Computed values

| crystal | symmetry | method | result | observed |
|---|---|---|---|---|
| Ti5Ge2Ta2N10 | P-3m1 | r²SCAN | ρ 7.43 g/cm^3; signed distance to the hull of all other phases (positive above) 65 meV per atom; E_coh 6.35 eV per atom; N(E_F) 0.23 per eV per atom | - |
| Rh₅Pt₂ | R3̄m, rhombohedral | r²SCAN | ρ 15.12 g/cm^3; signed distance to the hull of all other phases (positive above) 21 meV per atom; E_coh 5.51 eV per atom; N(E_F) 1.39 per eV per atom | - |
| Sc₅Pd₄Pt₅ZnSn₄ | Imm2, orthorhombic | r²SCAN | ρ 10.59 g/cm^3; E_coh 5.12 eV per atom; N(E_F) 0.43 per eV per atom | - |
| Ta₄Si₂Te₅S₃ | P1, triclinic | r²SCAN+rVV10 | ρ 7.67 g/cm^3; signed distance to the hull of all other phases (positive above) 82 meV per atom; E_coh 5.23 eV per atom | - |
| Pr₄Ru₃Rh₁₂Hg₉B₈ | P6/mmm, hexagonal | r²SCAN | ρ 11.06 g/cm^3; N(E_F) 0.439 per eV per atom | - |
| Hf₂GaSb₃ | P4̄m2, tetragonal | r²SCAN | ρ 9.91 g/cm^3; signed distance to the hull of all other phases (positive above) -18 meV per atom; E_coh 4.38 eV per atom; N(E_F) 0.34 per eV per atom | - |
| Ni₁₀Co₅OsTe₃₂ | C2/m, monoclinic | r²SCAN | ρ 7.55 g/cm^3; signed distance to the hull of all other phases (positive above) 14 meV per atom; E_coh 3.34 eV per atom; N(E_F) 0.45 per eV per atom | - |
| Mg₂ZnBeTe₄ | Cm, monoclinic | r²SCAN+rVV10 | ρ 4.51 g/cm^3; E_coh 3.10 eV per atom | - |
| CaMg₃S₄ | R3̄m, rhombohedral | r²SCAN | ρ 2.65 g/cm^3; signed distance to the hull of all other phases (positive above) 24 meV per atom; E_coh 4.23 eV per atom | - |
| Al₇O₉N | C2/m, monoclinic | r²SCAN | ρ 3.44 g/cm^3; signed distance to the hull of all other phases (positive above) 37 meV per atom; E_coh 6.34 eV per atom | - |
| Tb₂Ge₂O₇ | C2/m, monoclinic | r²SCAN | ρ 6.10 g/cm^3; signed distance to the hull of all other phases (positive above) 21 meV per atom | - |
| Tl₂TiF₆ | P6₃mc, hexagonal | r²SCAN | ρ 6.28 g/cm^3; signed distance to the hull of all other phases (positive above) 8 meV per atom; E_coh 4.56 eV per atom | - |
| HfZr₂Ge₃Sb₂Te | P4/nmm, tetragonal | r²SCAN+rVV10 | ρ 8.34 g/cm^3; signed distance to the hull of all other phases (positive above) 7 meV per atom; E_coh 5.04 eV per atom; N(E_F) 0.23 per eV per atom | - |
| ScSi | Pnma | r²SCAN | ρ 3.36 g/cm^3; signed distance to the hull of all other phases (positive above) -76 meV per atom; E_coh 5.21 eV per atom; N(E_F) 0.47 per eV per atom | ScSi (CrB type, Cmcm): density 3.36 g/cm³ |
| Ge₂S₃ | P2₁/c, monoclinic | r²SCAN | ρ 3.10 g/cm^3; signed distance to the hull of all other phases (positive above) 31 meV per atom; E_coh 3.66 eV per atom | - |
| RbAg₂VSe₃S | P1, triclinic | r²SCAN | ρ 4.22 g/cm^3; signed distance to the hull of all other phases (positive above) 13 meV per atom; E_coh 3.45 eV per atom | - |
| K3Na3Bi7Te14 | Pm | r²SCAN+rVV10 | ρ 6.11 g/cm^3; signed distance to the hull of all other phases (positive above) 19 meV per atom; E_coh 2.80 eV per atom | - |
| NiTi₁₃Ge₂O₃₂ | Immm, orthorhombic | r²SCAN+U | ρ 4.54 g/cm^3; signed distance to the hull of all other phases (positive above) 45 meV per atom | - |
| Ni₄CoTe₈ | P3̄m1, trigonal | r²SCAN | ρ 7.65 g/cm^3; signed distance to the hull of all other phases (positive above) 14 meV per atom; E_coh 3.39 eV per atom; N(E_F) 0.51 per eV per atom | - |
| Pt₇Te₂ | R32, rhombohedral | r²SCAN+D4 | ρ 17.54 g/cm^3; signed distance to the hull of all other phases (positive above) 163 meV per atom; N(E_F) 0.57 per eV per atom | - |
| BaLa₅Al₂N₂ | P4/mmm, tetragonal | r²SCAN | ρ 5.49 g/cm^3; signed distance to the hull of all other phases (positive above) 72 meV per atom; E_coh 4.62 eV per atom; N(E_F) 0.48 per eV per atom | - |
| Ag₅InGa₂₄Se₄₀ | P1, triclinic | r²SCAN+rVV10 | ρ 5.30 g/cm^3; signed distance to the hull of all other phases (positive above) 6 meV per atom; E_coh 3.48 eV per atom | - |
| CsSc₃Ir₁₁Sb₂ | P4/mmm, tetragonal | r²SCAN | ρ 13.66 g/cm^3; signed distance to the hull of all other phases (positive above) 62 meV per atom; E_coh 6.20 eV per atom; N(E_F) 0.86 per eV per atom | - |
| Zn₆SiCl₁₆ | I4̄3m, cubic | r²SCAN | ρ 2.69 g/cm^3; signed distance to the hull of all other phases (positive above) -1 meV per atom; E_coh 2.89 eV per atom | - |